PET-MAD-S 1.6+D3(BJ) (machine-learned potential) gives SrBa$_2$Te$_3$ (P$\bar{3}$m1) a mean lattice thermal conductivity at 300 K of 5.859 W/(m K), a lattice thermal conductivity across the c axis at 300 K of 5.790 W/(m K), a lattice thermal conductivity along the c axis at 300 K of 5.996 W/(m K) and a mean lattice thermal conductivity at 300 K with a single isotope of each element of 6.001 W/(m K).

PBEsol+DMFT predicts that RhPd$_2$Fe (I$\bar{4}$m2) (at 4 GPa) has a largest lasting moment of a d shell in the paramagnet of 2.834 μB and a largest instantaneous moment of a d shell of 2.987 μB.

LDA predicts that ZnMgSi$_2$As$_4$ (Pc) has an electron effective mass of 0.29 electron masses.

r2SCAN predicts that β-NaFeO2-type magnesium silicon nitride (-0.8% biaxial strain in the (001) plane) has a longest distance from Si to its first shell of neighbours of 1.750 Å and a strain normal to the (001) plane of 0.450 %.

r2SCAN+rVV10 predicts that CrV$_5$ (Cmmm) has a density of states within about 0.4 eV of the Fermi level of 1.315 states/eV per atom.

HSE06+D3 predicts that TeCl$_3$ (Cm) has a volume of 32.4 Å³ per atom.

MACE-MPA-0 (machine-learned potential) gives PtNiCo$_2$La$_2$As$_4$ (C222) a volume of 17.9 Å³ per atom.

TPSS predicts that AlScBiLaO$_6$ (R3) (remark: doubtful: it includes the strain energy of another functional's geometry) has a formation energy of -2.90 eV per atom.

HSE06 predicts that Zn$_4$W$_2$TiSc$_5$ (I4mm) (remark: doubtful: the cell and its end members may not have kept one structure) has an energy of mixing from Ti3WZn2 and Sc3WZn2 in the P4/mmm structure of -20.53 meV/atom.

HSE06 predicts that YCu4Zn2 (I4/mmm) has a volume of 15.0 Å³ per atom.

GW (G0W0 from r2SCAN) predicts that MgAs$_2$ (I4$_1$22) has a computed smallest direct gap of 1.610 eV.

vdW-DF3-opt1 predicts that calcium telluride (P6$_3$/mmc) (+0.5% uniaxial strain along [1-100]) has an energy relative to the unstrained cell of 0.131 meV/atom and a uniaxial stress, positive in tension of 0.269 GPa.

r2SCAN predicts that Zn$_2$Li$_2$Na$_2$SeS$_3$ (Cm) (remark: doubtful) has a hole mass (harmonic mean over directions) of 0.793 m_e.

r2SCAN gives BaPdP2 (Cmcm) a computed band gap of 0.00 eV.

PBEsol predicts that CoIr$_2$Zr (C2/m) has a lattice constant a of 5.464 Å, a lattice constant b of 5.462 Å, a lattice constant c of 3.849 Å, a density of 15.46 g/cm³, a mean distance to the nearest neighbour of 2.726 Å and a mean distance from Co to its 12 nearest neighbours of 2.728 Å.

HSE06 gives InCrHf$_2$ (P4/mmm) (+0.8% uniaxial strain along [100]) (remark: without LO-TO splitting) a highest zone-center phonon of 238 cm⁻¹.